First-principles data

an isolated pair of neutral Be and Ir atoms, lowest electronic state found, relative to the separate atoms; scalar-relativistic Hartree-Fock (remark: not checked against measurements; lacks spin-orbit coupling, which matters here); pair potential V(r) at r = 0.7 Å 162.3 eV; pair potential V(r) at r = 0.8 Å 97.33 eV; pair potential V(r) at r = 0.9 Å 59.37 eV; pair potential V(r) at r = 1 Å 36.94 eV; pair potential V(r) at r = 1.1 Å 23.46 eV; pair potential V(r) at r = 1.2 Å 14.86 eV
isolated neutral Li–Na diatomic system, state: lowest found, energy reference: free atoms; scalar-relativistic PBE0 (remark: not checked against measurements); pair potential V(r) at r = 1.2 Å 5.720 eV; pair potential V(r) at r = 1.3 Å 4.177 eV; pair potential V(r) at r = 1.4 Å 3.120 eV; pair potential V(r) at r = 1.5 Å 2.348 eV; pair potential V(r) at r = 1.6 Å 1.747 eV; pair potential V(r) at r = 1.8 Å 0.851 eV
isolated neutral Ti–Y diatomic system, state: lowest found, energy reference: free atoms; scalar-relativistic MP2 (remark: not checked against measurements; less sure, as one determinant describes the pair poorly); pair potential V(r) at r = 1.8 Å 1.281 eV; pair potential V(r) at r = 2 Å 1.061 eV; pair potential V(r) at r = 2.2 Å -0.558 eV
isolated neutral K–Ni diatomic system, state: lowest found, energy reference: free atoms; scalar-relativistic ωB97M-V (remark: not checked against measurements); pair potential V(r) at r = 0.2 Å 9996.9 eV; pair potential V(r) at r = 0.25 Å 6195.1 eV; pair potential V(r) at r = 0.3 Å 3982.0 eV; pair potential V(r) at r = 0.35 Å 2670.4 eV; pair potential V(r) at r = 0.4 Å 1871.2 eV; pair potential V(r) at r = 0.45 Å 1363.7 eV
isolated neutral C–P diatomic system, state: lowest found, energy reference: free atoms; scalar-relativistic ωB97M-V (remark: not checked against measurements); pair potential V(r) at r = 0.07 Å 11625.6 eV; pair potential V(r) at r = 0.1 Å 6895.9 eV; pair potential V(r) at r = 0.125 Å 4848.0 eV; pair potential V(r) at r = 0.15 Å 3588.7 eV; pair potential V(r) at r = 0.2 Å 2182.9 eV; pair potential V(r) at r = 0.25 Å 1431.9 eV
isolated neutral Ge–Rb diatomic system, state: lowest found, energy reference: free atoms; scalar-relativistic MP2 (remark: not checked against measurements); pair potential V(r) at r = 1.5 Å 21.49 eV; pair potential V(r) at r = 1.6 Å 14.96 eV; pair potential V(r) at r = 1.8 Å 7.390 eV; pair potential V(r) at r = 2 Å 3.662 eV; pair potential V(r) at r = 2.2 Å 1.694 eV; pair potential V(r) at r = 2.4 Å 0.120 eV
isolated neutral Mn–Mn atom pair, state: lowest found, energy reference: free atoms; scalar-relativistic ωB97M-V (remark: not checked against measurements); pair potential V(r) at r = 0.5 Å 1075.5 eV; pair potential V(r) at r = 0.6 Å 538.0 eV; pair potential V(r) at r = 0.7 Å 286.4 eV; pair potential V(r) at r = 0.8 Å 162.0 eV; pair potential V(r) at r = 0.9 Å 93.98 eV; pair potential V(r) at r = 1 Å 54.75 eV
isolated neutral Be–Os diatomic system, state: lowest found, energy reference: free atoms; scalar-relativistic MP2 (remark: not checked against measurements; lacks spin-orbit coupling, which matters here); pair potential V(r) at r = 0.7 Å 157.0 eV; pair potential V(r) at r = 0.8 Å 93.31 eV; pair potential V(r) at r = 0.9 Å 56.08 eV; pair potential V(r) at r = 1 Å 34.39 eV; pair potential V(r) at r = 1.1 Å 21.46 eV; pair potential V(r) at r = 1.2 Å 13.21 eV